DFT results

Within r2SCAN meta-GGA, lead titanate (space group Pcca) is found to have a K_0 of 50 GPa. Experiment gives PbTiO3 (tetragonal perovskite, P4mm) a bulk modulus of 88 GPa (single crystal, Brillouin light scattering).